First-principles data

## B2CaO4 [Cccm, orthorhombic]
N12 results
electron effective mass m*: 1.29 m0

## InZnAsO [R-3m]
PBEsol results
formation energy per atom: -0.59 eV/atom

## Al7As3P3Sb [R3m, rhombohedral]
HISS+SOC results
calculated bandgap energy: 0.75 eV

## SrAgZn [P4/nmm]
PET-MAD-S 1.6 (machine-learned potential) results
lowest zone-centre optic mode frequency (negative when imaginary): 60.03 cm^-1

## MnFe5 [F-43m], at 5 GPa
HSE06 results
mean atomic volume: 13.0 Å3/atom

## Ba3Mg2Cu2As4 [P-3m1]
r2SCAN results
lowest zone-centre optic mode frequency (negative when imaginary): 47.53 cm^-1

## Li3YP2 [P-3m1]
PBEsol on HSE06 bands with spin–orbit coupling results
electron mobility averaged over all directions at 300 K: 157.3 cm²/(V s)
electron mobility perpendicular to the c axis at 300 K: 172.8 cm²/(V s)
electron mobility μe in the c direction at 300 K: 126.2 cm²/(V s)
Tr(μh)/3 at T = 300 K: 134.0 cm²/(V s)
mobility of holes parallel to the basal plane at T = 300 K: 67.62 cm²/(V s)
hole mobility μh along [001] at 300 K: 266.8 cm²/(V s)

## BCu4P [P4/mmm, tetragonal]
r2SCAN results
calculated bandgap energy: 0.00 eV

## CaF6VZn [P312, trigonal], at the lattice parameters of SrVZnF6
r2SCAN results
lowest zone-centre optic mode frequency (negative when imaginary): 132.9 cm^-1

## GeInY2 [Amm2, orthorhombic], at the lattice parameters of La2InGe
HSE06 results
calculated bandgap energy: 0.00 eV

## CrB-type VB [Cmcm]
PET-OMAD-S (machine-learned potential) results
formation energy per atom: -0.90 eV/atom
measured: formation enthalpy -138.49 kJ/mol, or -0.71768 eV/atom (298 K)

## K3LaS6Tb2 [C2/m, monoclinic]
CAM-B3LYP results
maximum local spin moment: 5.895 Bohr magnetons

## AsGaOSi [P4/nmm, tetragonal]
HSE06 results
calculated bandgap energy: 0.00 eV

## Al6Fe2TiZr3 [R3m, rhombohedral]
r2SCAN results
remark: doubtful
DOS near EF (about ±0.4 eV): 0.703 states/eV per atom
spin polarization ratio near the Fermi energy: 4.43 %
GH: 85.18 GPa
modulus of elasticity (Hill average): 207.3 GPa
frequency of the highest optical mode at Γ in the computed cell: 489.2 cm^-1
maximum local spin moment: 2.611 Bohr magnetons

## Bi2O7Si2 [C2/m, monoclinic], at p = 12 GPa
optB88-vdW results
calculated min. direct gap: 2.880 eV

## AgGaHg2S2Se2 [Fmm2, orthorhombic]
r2SCAN results
harmonic mean of the directional hole effective masses: 0.540 m0
frequency of the highest optical mode at Γ in the computed cell: 316.7 cm^-1
ΔH_mix relative to AgHg2GaSe4 (I-42m) and AgHg2GaS4 (I-42m): 5.202 meV per atom

## Al2GaGeLa2 [P-6m2, hexagonal], -0.5% (0001) biaxial strain
HSE06 results
DOS near EF (about ±0.2 eV): 0.367 states/eV per atom
strain energy: 0.686 meV per atom
average in-plane stress (tensile positive): -0.974 GPa

## FLuO [R-3m, rhombohedral]
r2SCAN results
mean atomic volume: 12.4 Å3/atom

## GeHfO4 [I41/amd, tetragonal]
r2SCAN results
calculated bandgap energy: 5.06 eV

## Cr2Ni3P3Pd [Amm2, orthorhombic]
r2SCAN results
ρ_calc: 7.348 g/cm3
mean nearest-neighbour distance: 2.294 Å
lattice parameter along the a axis: 3.538 Å
lattice parameter b: 10.41 Å
cell parameter along the c axis: 5.885 Å
average distance from Pd to its 11 nearest neighbors: 2.642 Å

## InO8ScW2 [P-3m1, trigonal], at p = 8 GPa
PBEsol results
mean atomic volume: 15.4 Å3/atom

## Fe3S4Ti2 [Cm, monoclinic]
PBEsol results
DOS near EF (about ±0.4 eV): 0.718 states/eV per atom
spin polarization ratio near the Fermi energy: -27.14 %
GH: 58.99 GPa
modulus of elasticity (Hill average): 148.5 GPa
frequency of the highest optical mode at Γ in the computed cell: 419.4 cm^-1
maximum local spin moment: 2.077 Bohr magnetons

## BeCdO2 [I-42d, tetragonal], at p = 6 GPa
PBEsol+D3(BJ)-ATM results
remark: without LO-TO splitting
highest phonon wavenumber at q = 0 (without LO–TO splitting): 768 cm^-1

## In3Rh2 [P-3m1, trigonal], at p = 8 GPa
r2SCAN results
lowest zone-centre optic mode frequency (negative when imaginary): 114.1 cm^-1